Simulation summary

zinc-blende ZnS (F-43m), interstitial nitrogen atom by HSE06 → distance from the N atom to its nearest neighbour, S (charge +1) 1.57 Å, distance from the N atom to its nearest neighbour, S (charge 0) 1.65 Å, distance from the N atom to its nearest neighbour, S (charge -1) 1.69 Å